## non-crystalline In–Ga–Zn oxide with [In]:[Ga]:[Zn] = 2:1:1, O atom (bonded to 2 In, 1 Ga and 1 Zn at 1.87 to 2.26 Å), pristine, quenched model 3
LAK on r²SCAN geometries results
remark: such values missed their lab check; a learned potential made the glass
¹⁷O quadrupole coupling constant (C_Q): 2.26 MHz

## BCl₃ on bare alpha-MoO₃(010), undissociated, 0.77 molecules/nm²
ωB97M-V//r²SCAN+rVV10 results
remark: not checked against measurements
E_ads (negative for stable adsorption): -0.32 eV

## Ru(101̄5) with adsorbed CH₃CHC(C)O
r²SCAN+rVV10//rev-vdW-DF2 results
remark: the same calculation in rev-vdW-DF2 missed its lab check
ΔE_f (vs. CH₄(g), H₂O(g), H₂(g)): 2.75 eV

## dissociation of adsorbed BHCl₂ into adsorbed BHCl and Cl on Cu(111)
harmonic transition-state theory on RPBE//rev-vdW-DF2 results
remark: the reactant is unbound in this method, so this means little
log10(k_f/s⁻¹) at 200 °C: 10.3
log10(k_f/s⁻¹) at 300 °C: 10.7
log10(k_f/s⁻¹) at 400 °C: 11.1